| Compound | Space group | System | Functional | Remark | Result |
|---|---|---|---|---|---|
| MoP | P-6m2 | Co diffusion via vacancies, on the P sublattice, in a pair with one P vacancy | RPBE on r²SCAN geometries | not checked against measurements; an upper bound; activation energies built on it missed their lab check | migration energy in the (001) plane 1.69 eV; Em (3D), upper bound 2.86 eV; maximum saddle-point energy of the dopant-moving jumps, with the lowest dopant–vacancy pair as zero 0.58 eV |
| bare (010) surface of NiSi (space group Pnma, b < a and b < c) | - | surface Ni atom (bonded to 4 Si, and to Cl of the adsorbate; 0.1 Å above the adsorbate-free surface's top heavy atom) beside reacted PCl3 (split into Cl2P (on Ni and Si) and Cl (on Si)), at a coverage of 0.89/nm² | r²SCAN ΔSCF on r²SCAN+rVV10 geometries | its lab check passed, but had no case like this; the thin slab distorts; the surface is metastable, as it has a lower form; other products may be lower | Ni 2p3/2 CLS relative to the substrate component -0.89 eV; Ni 2p3/2 XPS shift due to initial-state effects, measured from the substrate's own peak -0.88 eV; screening component of the substrate-referenced nickel 2p3/2 binding-energy shift -0.01 eV |
| HCOOH adsorbed on bare NiAl(110) | - | coverage 1.08 per nm², intact | rev-vdW-DF2 | - | shortest O_ads–Al_surf bond distance 1.82 Å |
| aqueous conversion of [Ce(HO2)3(H2O)3] (roughly tricapped trigonal prismatic, doublet, ligand bound by 3 O and 3 OH, protonated at coordinated O ×3) to [Ce(HO2)3(H2O)] (capped octahedral, doublet, ligand bound by 3 O and 3 OH, protonated at coordinated O ×3) | - | balanced by liquid water; ligand, in any protonation state: peroxide | PBE0-D3(BJ)/SMD//B3LYP-D4 with no outer waters | not checked against measurements | ΔG° at 25 °C -3.4 kJ mol⁻¹ |